Computed values

* La6RuIr2Rh [R3, rhombohedral], neutral vacancy on the iridium sublattice (V_Ir) (next to 6 La and 1 Rh), pure-element reservoirs, 30-atom supercell: HSE06 hybrid DFT (remark: doubtful: it includes the strain energy of another functional's geometry) energy of formation 1.24 eV
* MnCo3Al4 [P4/mmm, tetragonal], (110) slab, slab thickness = 8.0 Å: WC work function 4.69 eV
* NbW2MoS8 [Pm, monoclinic], freestanding sheet, 1 ML: r²SCAN+D3(BJ) work function 5.97 eV
* IrPTe [P2_1/c, monoclinic]: DFT (PBEsol) harmonic average of the effective mass of holes over crystal directions 0.351 m_0, polycrystalline shear modulus in the Voigt-Reuss-Hill approximation 92.83 GPa, VRH-averaged elastic modulus E 233.6 GPa, Poisson's ratio (Voigt–Reuss–Hill average) 0.258, longitudinal sound velocity vl (polycrystalline) 5.277 km/s
* Cu2CdGeS3Se [Cm, monoclinic], (010) slab, slab thickness = 11.7 Å: r2SCAN meta-GGA surface energy γ 0.60 J m⁻²
* Ta2W3S5Se5 [Cm, monoclinic], substitutional phosphorus impurity at the selenium site (P_Se) (site 1 of 5), on 1 of 15 sublattice sites: HSE06+D3(BJ) energy of substitution 1.49 eV
* Ba2AuO4 [I4/mmm], (001) surface, 12.9 Å film: HSE12s (remark: doubtful) work function 3.09 eV
* NbV4Fe5 [P4/mmm], (110) surface, 5.9 Å film: WC (remark: doubtful) N(E) within ~0.2 eV of EF 1.000 states/eV per atom, electron spin polarization in an energy window around EF -32.99 %, maximum local spin moment 0.993 μ_B
* CaAlSiN3 [P2_1, monoclinic], neutral helium interstitial (He_i), pure-element reservoirs, 36-atom supercell: SevenNet-0+D3(BJ) (machine-learned potential) energy of formation -0.31 eV
* BaPdGe [P213], (001) surface, 6.7 Å film: MACE-MPA-0 (machine-learned potential) surface energy γ 0.71 J m⁻²
* HfNb2Ti3C6 [C2/m, monoclinic], substitutional boron impurity at the carbon site (B_C) (site 2 of 2), on 1 of 18 sublattice sites: r²SCAN+SOC (remark: doubtful: it includes the strain energy of another functional's geometry) energy of substitution 0.74 eV
* rock-salt NaH: CHGNet 0.3.0 (machine-learned potential) polycrystalline shear modulus in the Voigt-Reuss-Hill approximation 11.42 GPa, VRH-averaged elastic modulus E 30.68 GPa, stiffness matrix element C11 50.01 GPa, stiffness matrix element C12 23.95 GPa, stiffness matrix element C44 10.46 GPa, Poisson's ratio (Voigt–Reuss–Hill average) 0.343